the reaction Ru(dmpd)2* → Ru(CH3C(CH)CHC(CH2)CH3)(dmpd)* + H* on Ru(0001) precovered with 7.5 O per nm², 1.59 nm² cell, dmpd: 2,4-dimethylpentadienyl by harmonic transition-state theory on r2SCAN+rVV10//rev-vdW-DF2 (remark: the same calculation in rev-vdW-DF2 missed its lab check on clean surfaces' barriers; any barrier to entering the layer is left out; may be too fast, as any rise to the separated fragments isn't counted) => common logarithm of the reaction probability per surface collision from the gas phase at 300 °C, layer blocking not included 0.0
h-BN (P63/mmc), B-site Be adjacent to B-site Al, at the measured lattice, charge 0, spin 1/2, about C1 symmetry, nucleus: N with 1 B at 1.41 Å, 1 Be at 1.59 Å and 1 Al at 1.79 Å, with the most spin by r2SCAN on HSE06 geometries => C_Q(¹⁴N) 4.80 MHz, net unpaired spin inside the atomic Voronoi polyhedron 0.651 electrons
amorphous ternary oxide containing indium and gallium in a mole ratio of 1 to 2, O atom (of a hydroxyl; neighbours Ga at 1.92 Å (which has 5 O), In at 2.10 Å (5 O); H at 0.971 Å; 0.97 Å from the defect) at interstitial H (charge +1; as a hydroxyl; nearest metals Ga at 2.4 Å, In at 2.6 Å, Ga at 3.1 Å, Ga at 3.2 Å and In at 3.2 Å), 1 eV broadening, energy scale calibrated to ZnO's measured peak by r2SCAN with a full core hole (remark: such values missed their lab check; a learned potential made the glass; includes a lasting rearrangement of the glass) => photon energy at which the O K-edge absorption cross section first reaches 0.25 Mb 533.41 eV, E_centroid (O K-edge XAS, 528–548 eV) 539.27 eV, photon energy at the only peak of the oxygen K-edge X-ray absorption spectrum 536.8 eV
wet-etch step in which HCl in water breaks the Sc-O bond of the Sc2O3 cluster model ScCl2(H2O)-OSc(OH)2(H2O), 3 further explicit waters, etchant at 1 mol/L, its parts already together, a path on which the metal first binds the new group by ωB97M-V/C-PCM//B3LYP-D4 (remark: this method missed its lab check; the metal has fewer neighbors than in many solids, so may react far more easily than its film; the metal may hold too few waters; ωB97M-V's barriers on metals are below measured ones; forms with a further bridge, which can be much lower, were left out) => Gibbs free energy of activation ΔG‡ at 25 °C for the greatest climb from the reactants or any previously reached minimum 71.2 kJ mol⁻¹, log₁₀(k_TST/s⁻¹) per bond (25 °C, [preassociated etchant] = 1 M) 0.3
HfZrO4 (Pc), S on O's site, on the O site with 1 Hf + 2 Zr neighbours at a mean 2.11 Å, net spin 0 μB at charge 0 and 1 μB at charge -1, in a metastable form at charge 0 by DD-r2SCAN (remark: such values missed their lab check) => reorganisation energy λ for q = 0, starting at the q = -1 equilibrium geometry 0.94 eV, HR factor, q = 0, starting at the q = -1 geometry 21, effective phonon energy ħΩ in charge state 0, along the 0/-1 configuration coordinate 37 meV, effective phonon energy ħΩ in charge state -1, along the 0/-1 configuration coordinate 31 meV
InGaZnO4 (P2/m), Zn vacancy adjacent to Ga-site Sn, with its cations ordered, net spin 1 μB at charge +2 and 0 μB at charge +1 by HISS (remark: one charge is never the lowest (negative U)) => configuration-coordinate difference ΔQ between the q = +2 and q = +1 equilibrium geometries 3.16 amu^½ Å, ΔR_max between charge states +2 and +1 0.26 Å
alpha-GaN, Ga-site Ir, charge +1, spin 1/2, about Cs symmetry, nucleus: Ga with 4 N at 1.94 to 1.98 Å, 3.26 Å from the atom with the most spin, mean of 2 alike by r2SCAN on HSE06 geometries => ⁶⁹Ga quadrupolar coupling constant C_Q 10.9 MHz, net unpaired spin inside the atomic Voronoi polyhedron 0.006 electrons
SiI2N(CH3)2 adsorbed on Mo/Si-terminated tetragonal MoSi2(110) by rev-vdW-DF2 (remark: an adsorbate has partly split; some starts fell apart, so it may be short-lived) => shortest Si-Mo distance (adsorbate Si, surface Mo) 2.46 Å, shortest adsorbate-surface Si-Si bond length 2.92 Å, shortest I-Mo distance (adsorbate I, surface Mo) 2.88 Å, longest carbon-nitrogen bond length in the adsorbate 1.46 Å, length of the N–Si bond in the adsorbed state 1.71 Å, longest silicon-iodine bond length in the adsorbate 2.95 Å
gas-phase dissociative ionization e⁻ + Si(NMe2)3(OiPr) → Si(NMe2)2(OiPr) + NMe2⁺ (rearranged) + 2 e⁻ by r2SCAN-D4//ωB97X-D3(BJ) (remark: not checked against measurements) => thermodynamic energy threshold E_thr at 0 K 9.87 eV
monoclinic HfO2 (P21/c), Nb on Hf's site next to Si on Hf's site, charge -1, spin 1, about C1 symmetry, nucleus: Si with 5 O at 1.69 to 1.86 Å, part of the defect, 3.26 Å from the atom with the most spin by hybrid DFT (HSE06) => net unpaired spin inside the atomic Voronoi polyhedron 0.019 electrons, s contribution to the site's PAW-sphere spin magnetisation 0.009 electrons, integrated p spin density inside the atomic PAW sphere 0.006 electrons
hydroxylated α-Al2O3(0001) surface with 15.3 bridging OH groups per nm², band of the O-H stretch of hydrogen-bonded OH bonded to two Al and Hf (the lower in wavenumber of 2 such; one mode per cell) at the reacting site after the step O-H* + Hf(OMe)4 → O-Hf(OMe)3* + MeOH, 1.4 nm² cell by rev-vdW-DF2 (remark: such values missed their lab check in r2SCAN+rVV10; the product may have lower forms) => harmonic frequency 3478 1/cm
bare RuAl(110), ordered monolayer of the amine C12H27N (R-NH2 → RNH2*, R = dodecyl), 3.19 molecules per nm², 2 per cell by optB88-vdW on rev-vdW-DF2 geometries (remark: not checked against measurements; r2SCAN+rVV10's magnetism here may be an artefact; noisy by about 0.05 eV) => work function of the bare surface 4.92 eV
clean β-Ga2O3(010) slab, O atom (bonded to H and C, and to Ga of the surface; donating an H bond to O) of intact adsorbed hexafluoroacetylacetone (enol), coverage 0.73 per nm² by r2SCAN ΔSCF on r2SCAN+rVV10 geometries (remark: not checked against measurements; the surface is metastable, as it has a lower form; at best metastable, as a reacted form is lower; a bond of the surface opens) => ΔBE of O 1s with respect to O bonded to H and C in isolated gas-phase hexafluoroacetylacetone -0.92 eV, initial-state part of the O 1s shift (relative to O bonded to H and C in gaseous Hhfac) 0.47 eV, final-state (screening) part of the O 1s shift (relative to O bonded to H and C in gaseous Hhfac) -1.39 eV
an As vacancy with added 2 H near the interface of Al2O3 on As-terminated In0.5Ga0.5As(001), 1.1 Å into the In0.5Ga0.5As from interface 1, the upper As-terminated (001) face of In0.5Ga0.5As against Al2O3 by HISS (remark: one site in one model; one charge is only metastable; the passivant doesn't stay bonded at the defect; its depth differs with its charge; the same calculation in HSE06 missed its lab check) => +5/+3 CTL relative to the In0.5Ga0.5As VBM -0.28 eV, +4/+3 CTL relative to the In0.5Ga0.5As VBM -0.86 eV, +3/+1 CTL relative to the In0.5Ga0.5As VBM -0.37 eV, +2/+1 CTL relative to the In0.5Ga0.5As VBM -1.28 eV
wurtzite-type GaN with chromium substituted on 4.17% of the cation sites, stress-free, one quasi-random Ga46Cr2N48 cell by r2SCAN+rVV10 (remark: not checked against measurements; the gap is narrow, which makes responses unsure) => static dielectric tensor component ε_11 = ε_22 at constant strain (3 ∥ c) 10.03, ε_zz (static, z ∥ c) at constant strain 10.80
the aqueous cleavage of the Ti-N bond of Ti(OH)3-NH2 (a cluster model of the oxidised surface of a nitride of Ti) by HO2⁻ (keeping its O-O bond), 3 further explicit waters, etchant at 1 mol/L, a path on which the metal first binds the new group by PBE0-D3(BJ)/SMD//B3LYP-D4 (remark: this method missed its lab check; includes the metal's uptake of water; the metal may hold too few waters) => ΔG‡(TS1) relative to separated reactants (Ti–O formation + 2 H transfers, 25 °C) -12.9 kJ mol⁻¹, Gibbs free energy of TS2 (Ti–N bond cleavage) relative to the separated reactants at 25 °C -33.1 kJ mol⁻¹, product-complex free energy at 25 °C, referenced to the free reactants -80.8 kJ mol⁻¹
initially clean Mo(110) surface with F at a coverage of 7.2 × 10¹⁴ cm⁻², recoil ejection of F from the surface, kick along the outward normal to the F atom, which has 3 F-Mo bonds to the surface and is outermost, 0.84 nm² cell at 0 K, one trajectory after a recoil of 5.733 eV by r2SCAN molecular dynamics (remark: may be off, as the trajectory didn't conserve energy well; the fragment may still share charge with the slab where its flight was stopped) => restoring force on F at 7.24 fs 2.52 eV/Å, restoring force on F at 15.45 fs 2.50 eV/Å, restoring force on F at 23.52 fs 1.97 eV/Å, restoring force on F at 35.17 fs -1.12 eV/Å
reaction Rh(Me-amd)(CO)2* → Rh(CH3NC(CH3)NCH2)(CO)2* + H* on Rh(111) precovered with 10.2 Si per nm², 1.57 nm² cell, Me-amd: N,N'-dimethylacetamidinate by rev-vdW-DF2 => C–H distance in the transition state, breaking bond 1.83 Å, ν_imag of the transition state (magnitude, slab frozen) 684 1/cm, net Bader charge of the adsorbate at the transition state -1.15 e, ΔZPE‡ (forward) -0.18 eV
gas-phase insertion reaction of SiCl2 with SiH(CH3)3 giving CH3SiH(CH3)SiCl2CH3 by ωB97X-D3(BJ) => ΔS of reaction at 1 bar and 298 K -154.5 J/(mol K), ΣZPE(products) − ΣZPE(reactants) 6.3 kJ mol⁻¹
a-SiO2 on a-InGaZnO4 (model 2), added N atom (bonded to 1 H at 1.01 Å and 2 Si at 1.69 to 1.70 Å; 5.9 Å into the amorphous SiO2 from the other interface) at an O vacancy with added NH (charge 0; 6.3 Å into the amorphous SiO2 from the interface) in a stack by hybrid DFT (HSE06) (remark: one small model of the interface) => IAO atomic charge of nitrogen in the electronic ground state -1.10 e
dissociation of CH3C(CH2)(CH3)N* into CH3C(CH2)CH3* and N* on the Si-terminated Mo3Si(110) surface precovered with 14.8 Si atoms/nm², 1.35 nm² cell by RPBE//rev-vdW-DF2 (remark: the surface itself rearranges; the layer rearranges into a higher form than its reference, and a lower one may exist; an adsorbed state may be short-lived; the layer rearranges into a lower form than its reference; the layer has a lower arrangement that the search missed; the barrier may be too low, as DFT didn't follow the whole path) => reverse E_a relative to isolated adsorbed products 0.93 eV
phosphosilicate glass with one P to eight Si (modelled as Si32P4O74), reaction Si-O + H2S → Si-SH + H-O of one molecule with one Si-O bond, at one 1.62 Å bond picked as typical, with the attacked Si bonded to 4 O, and the leaving O to 2 Si at an angle of 141° to the bond, at the transition state by r2SCAN+rVV10 (remark: the glass is a bond-switching model; other bonds change too) => imaginary vibrational frequency with the remaining glass atoms frozen 621 1/cm, Si···O separation of the attacked centre and the leaving atom 1.94 Å, distance between the attacked Si and the S of the molecule 2.43 Å, distance of the transferred hydrogen atom from the molecule's sulfur atom 1.66 Å, r(leaving O···transferred H) 1.21 Å
amorphous indium gallium zinc oxide with an atomic ratio of In:Ga:Zn = 10:1:1, 16 O atoms (those within 4 Å of the defect) at an O vacancy with one H 2.5 Å away (charge -1; as H on metal; the missing O was bonded to 3 In and 1 Ga; the metals nearest to the vacant site are Ga at 1.6 Å, In at 2.1 Å, In at 2.2 Å, In at 2.4 Å and In at 3.6 Å) by DFT (r2SCAN) (remark: not checked against measurements; a learned potential made the glass; the structure isn't a minimum in HSE06; metals trap two of the electrons, and in HSE06 such forms are almost never as stable as charge +1; without the cell's charged background, about 0.2 eV higher per unit of positive charge) => mean O 1s binding energy shift in the initial-state approximation, relative to the same atoms without the defect -0.11 eV
otherwise clean GaN(10-10), with one Sc atom in the nearest like top site that isn't bonded to the site, reaction CH3* + H* → CH4(g) (recombinative desorption) at two bonded surface atoms (Ga-CH3 and N-H), 1.32 nm² cell by transition-state theory on rev-vdW-DF2//r2SCAN+rVV10 (remark: r2SCAN+rVV10 missed its lab check on barriers) => base-10 logarithm of the barrier-crossing rate constant in s⁻¹ at 700 °C 1.5, base-10 logarithm of the barrier-crossing rate constant in s⁻¹ at 900 °C 3.5, base-10 logarithm of the barrier-crossing rate constant in s⁻¹ at 1100 °C 5.0